Simulation summary

trigonal FeCoO<sub>2</sub> (space group P3m1, No. 156) was studied in optB86b-vdW, where its calculated bandgap energy equals 0.00 eV.